crystal & space group & method & result \\
\hline
Er$_2$PbS$_4$ & Pnma & DFT-r2SCAN & mean Bader basin volume (Pb) 24.0 Å³; mean Bader basin volume (Er) 14.8 Å³; mean Bader basin volume (S) 28.8 Å³ \\
LaCrSnO$_{6}$ & P$\bar{3}$1c & r2SCAN+U & volume 13 Å³/atom \\
In$_{2}$TiTa$_{2}$Se$_{6}$ & C2/m & r2SCAN+rVV10 & volume 25 Å³/atom \\
BaInAsO & Pmc2$_{1}$ & r2SCAN+rVV10 & mean Bader basin volume (Ba) 29.5 Å³; mean Bader basin volume (In) 21.2 Å³; mean Bader basin volume (As) 42.6 Å³; mean Bader basin volume (O) 17.2 Å³ \\
CaCuCrS3 & P21/m & DFT-r2SCAN & hole mass (along b) 0.40 m_e; hole mass (normal to the bc plane) 6.5 m_e \\
La$_{8}$AuSn$_{2}$ & C2/m & DFT-r2SCAN & reflectance (450 nm) 54 %; reflectance (550 nm) 56 %; reflectance (633 nm) 59 %; reflectance (650 nm) 59 % \\
As1 Cl2 I1 Zn3 & No. 6 & r2SCAN+rVV10 & nearest neighbours (Zn–Cl) 2.29 Å; nearest neighbours (Zn–As) 2.34 Å; nearest neighbours (Zn–I) 2.72 Å \\
RbNa$_{2}$LiI$_{4}$ & Cmcm & r2SCAN+rVV10 & nearest neighbours (Li–I) 2.69 Å; nearest neighbours (Na–I) 3.15 Å; nearest neighbours (Rb–I) 3.63 Å \\